Calculated properties

At the PBEsol level, a sheet of SnAsSe3 (+4.8% uniaxial strain in its plane, at right angles to a shortest lattice vector) shows an ionization potential of 5.21 eV. According to PET-OMat-S (machine-learned potential), monoclinic NbMo2CrN4 [P2/m, no. 10] (uniaxial [100] strain of +2.25%, laterally clamped) has a strain energy per atom of 6.803 meV per atom and a longitudinal stress in uniaxial tension (+) or compression (−) of 9.551 GPa. At the MACE-MPA-0 (machine-learned potential) level, monoclinic RuNiGe2 [P21, no. 4] shows an average volume per atom of 13.7 Å3/atom. At the r2SCAN level, Ni2Ge [P63/mmc] shows a near-Fermi-level density of states (DOS, window half-width ≈ 0.2 eV) of 0.608 states/eV per atom. At the PBEsol level, monoclinic SrHfTa2O8 [Cm, no. 8] (-0.75% isotropic strain within the (001) plane) shows a m_e* of 0.95 m0. According to PBE0, tetragonal Cs3Na2Br5 [I4/mmm, no. 139] has a calculated lowest direct bandgap of 5.465 eV. According to PBEsol, tetragonal Ga2Al2PAs3 [P-4m2, no. 115] (remark: without LO-TO splitting) has a maximum zone-center phonon frequency (no LO-TO splitting) of 418 1/cm. According to LDA, tetragonal LiLaIn6 [P4/mmm, no. 123] (+3% axial strain in the [110] direction) has a near-Fermi-level density of states (DOS, window half-width ≈ 0.2 eV) of 0.486 states/eV per atom. According to rev-vdW-DF2, a free-standing 2D crystal of GeSc2Te4 (+2.4% in-plane biaxial strain) has an average nearest-neighbor distance of 2.864 Å, a geometric thickness (center to center of the outermost atoms) of 10.76 Å, a min. Te–1NN distance of 2.804 Å and a largest Te–ligand distance in the first coordination shell of 3.058 Å. When Al2Se3 (phase not stated) is measured, the formation enthalpy is -129 kcal/mol (298 K). According to r2SCAN, hexagonal Al2Se3 (dialuminum triselenide) [P61, no. 169] (remark: doubtful: it includes the strain energy of another functional's geometry) has an E_f of -0.99 eV atom⁻¹. According to TPSS, 2H-WSSe has a harmonic average of the effective mass of holes over crystal directions of 0.705 m0. According to PBE, monoclinic Ru2GeSi [P21/m, no. 11] (remark: doubtful: it includes the strain energy of another functional's geometry) has an E_f of -0.37 eV atom⁻¹. At the r2SCAN level, tetragonal Sc2TaNbO8 [I-4, no. 82] (-1% isotropic strain within the (001) plane) shows a (001) out-of-plane strain of 0.601 %. At the PBEsol level, rhombohedral InGaNSb [R3m, no. 160] (+1% isotropic strain within the (0001) plane) shows a (0001) out-of-plane strain of -0.669 %. At the vdW-DF-cx level, tetragonal Li2PbSn [P4/mmm, no. 123] shows a softest optical mode frequency at q = 0 (negative if unstable) of 22.92 1/cm. According to PET-OMAD-S (machine-learned potential), orthorhombic Ba3ZrTi2O9 [Amm2, no. 38] (+2% isotropic strain within the (001) plane) has an average volume per atom of 13.6 Å3/atom.